{"compound": "non-crystalline In–Ga–Zn oxide with [In]:[Ga]:[Zn] = 1:2:1", "system": "Ga atom (with a share of the trapped electrons; neighbours O at 1.85, 1.85 and 1.95 Å; nearest metal In at 2.71 Å; 2.54 Å from the defect) at an O vacancy holding one H (charge -1; as H on metal; the missing O was bonded to 1 In and 2 Ga; nearest metals Ga at 1.9 Å, In at 2.0 Å, Ga at 2.5 Å, Zn at 2.7 Å and In at 3.1 Å)", "method": "DFT-r2SCAN", "remark": "a learned potential made the glass; metals trap two of the electrons, and in HSE06 such forms are almost never as stable as charge +1; includes a lasting rearrangement of the glass", "gain of s electrons in the atom's sphere (relative to the same atom without the defect)": 0.07}
{"compound": "non-crystalline In–Ga–Zn oxide with [In]:[Ga]:[Zn] = 4:1:1", "system": "In atom (with a share of the trapped electrons; neighbours O at 2.10, 2.13 and 2.14 Å; nearest metal In at 2.74 Å; 3.69 Å from the defect) at interstitial H (charge -1; as a hydroxyl; nearest metals Zn at 2.5 Å, In at 2.5 Å, In at 2.7 Å, In at 2.8 Å and In at 3.0 Å)", "method": "DFT-r2SCAN", "remark": "a learned potential made the glass; metals trap two of the electrons, and in HSE06 such forms are almost never as stable as charge +1; includes a lasting rearrangement of the glass", "gain of s electrons in the atom's sphere (relative to the same atom without the defect)": 0.12}
{"compound": "amorphous InGaO_x (In/Ga = 2/1)", "system": "Ga atom (with a share of the trapped electrons; neighbours O at 1.93, 1.94, 2.02 and 2.04 Å; nearest metal In at 2.80 Å; 3.29 Å from the defect) at interstitial H (charge -1; as a hydroxyl; nearest metals Ga at 2.5 Å, In at 2.7 Å, In at 2.8 Å, In at 3.0 Å and In at 3.1 Å)", "method": "DFT-r2SCAN", "remark": "a learned potential made the glass; it may ionize in a larger cell; metals trap two of the electrons, and in HSE06 such forms are almost never as stable as charge +1; includes a lasting rearrangement of the glass", "gain of s electrons in the atom's sphere (relative to the same atom without the defect)": 0.07}
{"compound": "amorphous In-Ga oxide (In:Ga = 1:1)", "system": "Ga atom (with a share of the trapped electrons; neighbours O at 1.84, 1.94 and 2.02 Å; nearest metal In at 2.79 Å; 4.09 Å from the defect) at an O vacancy holding one H (charge -1; as H on metal; the missing O was bonded to 1 In and 2 Ga; nearest metals Ga at 1.7 Å, In at 2.0 Å, Ga at 3.0 Å, Ga at 3.5 Å and Ga at 3.5 Å)", "method": "DFT-r2SCAN", "remark": "a learned potential made the glass; it may ionize in a larger cell; metals trap two of the electrons, and in HSE06 such forms are almost never as stable as charge +1; includes a lasting rearrangement of the glass", "gain of s electrons in the atom's sphere (relative to the same atom without the defect)": 0.12}
{"compound": "a-In2O3", "system": "In atom (with a share of the trapped electrons; neighbours O at 2.22, 2.23, 2.23 and 2.33 Å; nearest metal In at 3.33 Å; 3.0 Å from the defect) at interstitial H (charge -1; as a hydroxyl; nearest metals In at 2.5 Å, In at 2.6 Å, In at 2.8 Å, In at 2.9 Å and In at 3.0 Å)", "method": "DFT-r2SCAN", "remark": "a learned potential made the glass; it may ionize in a larger cell; metals trap two of the electrons, and in HSE06 such forms are almost never as stable as charge +1; includes a lasting rearrangement of the glass", "gain of s electrons in the atom's sphere (relative to the same atom without the defect)": 0.16}
{"compound": "amorphous In-Ga-Zn oxide (In:Ga:Zn = 1:3:6)", "system": "Zn atom (with a share of the trapped electrons; neighbours O at 1.94, 1.99 and 2.01 Å; nearest metal In at 2.61 Å; 2.53 Å from the defect) at an O vacancy holding one H (charge -1; as H on metal; the missing O was bonded to 1 Ga and 2 Zn; nearest metals Ga at 1.8 Å, Zn at 1.9 Å, Zn at 2.5 Å, Ga at 2.9 Å and Zn at 3.4 Å)", "method": "DFT-r2SCAN", "remark": "a learned potential made the glass; it may ionize in a larger cell; metals trap two of the electrons, and in HSE06 such forms are almost never as stable as charge +1", "gain of s electrons in the atom's sphere (relative to the same atom without the defect)": 0.05}
{"compound": "amorphous InGaO_x (In/Ga = 1/5)", "system": "In atom (with a share of the trapped electrons; neighbours O at 2.11, 2.19, 2.24 and 2.30 Å; nearest metal Ga at 2.62 Å; 3.51 Å from the defect) at an O vacancy holding one H (charge -1; as H on metal; the missing O was bonded to 3 Ga; nearest metals Ga at 1.9 Å, Ga at 2.1 Å, Ga at 2.2 Å, Ga at 3.2 Å and Ga at 3.3 Å)", "method": "DFT-r2SCAN", "remark": "a learned potential made the glass; metals trap two of the electrons, and in HSE06 such forms are almost never as stable as charge +1", "gain of s electrons in the atom's sphere (relative to the same atom without the defect)": 0.07}
{"compound": "a-InGaZnO4", "system": "In atom (with a share of the trapped electrons; neighbours O at 2.14, 2.18, 2.30 and 2.32 Å; nearest metal Ga at 2.61 Å; 1.52 Å from the defect) at an O vacancy with one H 2.6 Å away (charge -1; as H on metal; the missing O was bonded to 1 In, 1 Ga and 1 Zn; the metals nearest to the vacant site are In at 1.5 Å, Ga at 1.6 Å, Ga at 2.6 Å, Ga at 3.5 Å and Ga at 3.6 Å)", "method": "DFT-r2SCAN", "remark": "a learned potential made the glass; the structure isn't a minimum in HSE06; metals trap two of the electrons, and in HSE06 such forms are almost never as stable as charge +1", "gain of s electrons in the atom's sphere (relative to the same atom without the defect)": 0.12}